Computed values

Pu2AgCsS4 [Cmcm] was studied in r²SCAN+rVV10 shifted to the HSE06 gap, where its calculated onset above band gap equals 0.32 eV, its onset of direct absorption at 10 per μm equals 1.98 eV, its direct absorption at 589 nm equals 12 per μm and its efficiency of an ideal solar cell 0.5 μm thick by direct absorption equals 22.6 %.